Calculated properties

At the transition-state theory on HSE06-D3(BJ)//r²SCAN+rVV10 level, the reaction O-[C3H9Si]* + MoO2Br2 → O-MoOBr2(O[C3H9Si])* at a full inhibitor layer of (dimethylamino)trimethylsilane (bound by SiMe3(NMe2) + H* → SiC3H9* + C2H7N; 2.8 per nm²) on amorphous SiO2 with 4.1 OH per nm² (1.45 nm² cell, gas at 10 Pa) (remark: not checked against measurements; one patch of a glass that a learned potential made; the product can fall back, so it assumes a further step that takes 1 s; the slab has a lower form; with estimated vibrations) shows a log10 of the net rate per site in s⁻¹, ignoring competing reactions (250 °C) of -12.5, a log10 of the net rate per site in s⁻¹, ignoring competing reactions (400 °C) of -11.5 and a log10 of the net rate per site in s⁻¹, ignoring competing reactions (550 °C) of -12.0.